Simulation summary

We ran PBEsol on the band of the Si-O stretch of OH bonded to Si (mixed with the bend of OH bonded to Si; motion of the slab's own bonds; the lower in wavenumber of 2 such; one mode per cell) at the reacting site before the step O-H* + (O)2MoCl3* → (O)3MoCl2* + HCl (earlier: MoCl5 binds at O-H and loses Cl as HCl, then the grafted group loses Cl as HCl to another O-H) on a-SiO2 surface at a coverage of 4.1 OH/nm² (lateral cell size 1.5 nm²) (remark: one small patch, and a learned potential made the glass) and found that its mean bond distance of the stretching bonds is 1.639 angstrom.